Calculated properties

1. Ru(0001)-(2×2) with 0.25 ML of O in hcp sites, C atom (bonded to 2 H, N and C; C-N 1.41 Å, C-C 1.51 Å) of intact adsorbed NEt3, coverage 0.99 per nm²: PBEsol ΔSCF on r²SCAN+rVV10 geometries (remark: its lab check passed, but had no case like this) core-level C 1s binding energy (from the Fermi level, calibrated to one measured line) 285.14 eV
2. m-HfO2 (010) slab in vacuum (P21/c, 7 cation layers), bare: r²SCAN+rVV10 (remark: not checked against measurements) mean bond length in cation layer 1 (counted from the surface, mean of both faces) 2.078 Å, mean bond length in cation layer 2 (counted from the surface, mean of both faces) 2.128 Å, mean bond length in cation layer 3 (counted from the surface, mean of both faces) 2.122 Å, mean bond length in cation layer 4 (counted from the surface, mean of both faces) 2.125 Å
3. initially bare TiN(100), then modified (N replaced by 3 F: 5.6 per nm²), recoil ejection of F from the surface, kick along the outward normal to the F atom, which has 1 F-Ti bond to the surface and lies 0.02 Å below the highest atom, 0.71 nm² cell at 0 K, one trajectory after a recoil of 8.328 eV: r²SCAN molecular dynamics (remark: the fragment may still share charge with the slab where its flight was stopped) gain in potential energy (at 54.48 fs) 5.13 eV, gain in potential energy (at 66.41 fs) 5.37 eV
4. MoOBr2/Mo(111): optB88-vdW//rev-vdW-DF2 (remark: the same calculation in rev-vdW-DF2 missed its lab check on binding energies) harmonic free energy of adsorption at 10 Pa (200 °C) -5.03 eV, harmonic free energy of adsorption at 10 Pa (300 °C) -4.72 eV, harmonic free energy of adsorption at 10 Pa (400 °C) -4.42 eV
5. otherwise H-covered Si(110), reaction BH3(g) → BH2* + H* (dissociative adsorption) at two bonded surface atoms (bare Si and bare Si), 1.25 nm² cell: RPBE//r²SCAN+rVV10 (remark: not checked against measurements) reaction energy (from the separated reactants to the product) -1.67 eV
6. hydroxylated anatase TiO2(001), with 4.7 terminal OH per nm², Si atom (in C5H16NSi, which has no bond to the surface; bonded to 3 C and N) of reacted SiMe3(NMe2) (turned into C5H16NSi (with H from the slab, with no bond to the surface)), coverage 0.78 per nm²: HSE06 ΔSCF on r²SCAN+rVV10 geometries (remark: its lab check passed, but had no case like this; the real surface's full reconstruction is left out; other products may be lower) core-level Si 2p3/2 binding energy (from the vacuum level of the adsorbate-free surface, calibrated to one measured line) 107.42 eV
7. alpha-quartz SiO2, Ba at the Si position: DD-RSH-CAM (remark: this charge state isn't settled) distance from the Ba atom to its nearest neighbour, O (charge +1) 2.32 Å, displacement of the Ba atom from the lattice site (charge +1) 1.52 Å, distance from the Ba atom to its nearest neighbour, O (charge -1) 2.35 Å, displacement of the Ba atom from the lattice site (charge -1) 1.21 Å, distance from the Ba atom to its nearest neighbour, O (charge -2) 2.35 Å, displacement of the Ba atom from the lattice site (charge -2) 0.95 Å
8. oxygen vacancy in amorphous Ga2O3, 180-atom sample no. 8: HISS + transition-state theory with r²SCAN prefactors (remark: a learned potential made the glass; not checked against measurements; the highest saddle's energy is only estimated) activation energy of the defect's diffusivity (charge +2, 100 to 400 °C) 1.58 eV, log10 of the diffusivity's Arrhenius prefactor in cm²/s (charge +2, 100 to 400 °C) -1.7
9. the reaction CNH* → NH* + C* on Hf/N-terminated HfN(100): RPBE//rev-vdW-DF2 (remark: not checked against measurements; the program warned about an electronic state) reaction energy (each species adsorbed separately) 0.51 eV
10. clean Ir(111), Hf atom (bonded to 4 I, and to 4 Ir of the surface) of intact adsorbed HfI4, coverage 0.98 per nm²: PBEsol ΔSCF on r²SCAN+rVV10 geometries (remark: not checked against measurements; partly dissociated, with a bond stretched by over 18%; at best metastable, as a reacted form is lower; less sure for a transition metal in a compound) core-level Hf 4f7/2 binding-energy shift (relative to Hf bonded to 4 I in gaseous HfI4, after adding the adsorbate-free surface's work function) -2.00 eV
11. wz-GaN with V_N at the 180° DW on (10-10), the zigzag inversion boundary IDB*, charge +3, one defect per 99 Å² of wall: PBEsol on r²SCAN+rVV10 geometries (remark: not checked against measurements; one structure has almost no gap; uncorrected for its images' field, which can attract the wall) binding energy to the wall (positive if they attract) 0.446 eV, size of its energy difference between the two domains 0.000 eV
12. free pair of neutral antimony and bismuth atoms, lowest electronic state found, head-on collision, by centre-of-mass energy: scalar-relativistic ωB97M-V (remark: not checked against measurements; lacks spin-orbit coupling, which matters here) distance of closest approach (at 1 eV) 2.077 Å, distance of closest approach (at 3 eV) 1.994 Å, distance of closest approach (at 10 eV) 1.821 Å, distance of closest approach (at 30 eV) 1.592 Å, distance of closest approach (at 100 eV) 1.305 Å
13. gaseous GeCl3(dmp)⁻, doublet, anion of: trichloro(3-dimethylaminopropyl)germane: ωB97X-D3(BJ) zero-point energy 4.699 eV
14. gaseous Ru(C2H4)(CO), name: carbonyl(ethylene)ruthenium: binary-encounter-Bethe (BEB) theory on Hartree-Fock orbitals with an ωB97M-V threshold (remark: not checked against measurements; Hartree-Fock's electronic state may differ from DFT's; a ground state's spin is unsure) total electron-impact ionization cross section at 50 eV 14.1 Å², total electron-impact ionization cross section at 70 eV 14.9 Å², total electron-impact ionization cross section at 100 eV 14.6 Å², total electron-impact ionization cross section at 200 eV 11.8 Å², total electron-impact ionization cross section at 500 eV 7.07 Å², total electron-impact ionization cross section at 1000 eV 4.32 Å²
15. the reaction C6H6* → cyclo[CCHCHCHCHCH]* + H* on Co(0001): optB88-vdW//rev-vdW-DF2 (remark: the same calculation in rev-vdW-DF2 missed its lab check) activation barrier from the adsorbed reactant 1.06 eV, energy of the transition state relative to the gas-phase reactant -0.36 eV
16. amorphous Ga-Zn oxide (Ga:Zn = 5:1), O atom (bonded to 2 Ga and 1 Zn at 1.84 to 2.01 Å), defect-free, quenched sample 2: HSE06 on r²SCAN geometries (remark: such values missed their lab check; a learned potential made the glass) quadrupole coupling C_Q of ¹⁷O 5.84 MHz